DFT results

When Rh2FeGa intermetallic in No. 225 is calculated with DFT-r2SCAN, the volume scaling exponent of the magnetic moment is 0.44 and the B is 216 GPa.
We ran DFT-r2SCAN on Ni8Sn in I4/mmm and found that its volume scaling exponent of the magnetic moment is 2.00 and its B is 194 GPa.
We ran DFT-r2SCAN on Sc4MgCo in F-43m and found that its volume scaling exponent of the magnetic moment is 6.24 and its B is 64.2 GPa.
When MnGa4Al intermetallic in No. 140 is calculated with DFT-r2SCAN, the volume scaling exponent of the magnetic moment is 1.50 and the B is 71.1 GPa.
When dysprosium manganese carbide (Dy12Mn5C15) in No. 189 is calculated with DFT-r2SCAN (remark: 4f moments left out), the volume scaling exponent of the magnetic moment is 3.98 and the B is 121 GPa.
We ran DFT-r2SCAN on YTi2Ga4 in I4/mmm and found that its volume scaling exponent of the magnetic moment is 1.22 and its B is 101 GPa.
We ran DFT-r2SCAN on Sc4CBi2 in I4/mmm and found that its volume scaling exponent of the magnetic moment is 0.19 and its B is 74.1 GPa.
When Ba2Pd2Al intermetallic in No. 166 is calculated with r2SCAN+rVV10, the volume scaling exponent of the magnetic moment is -1.74 and the B is 21.4 GPa.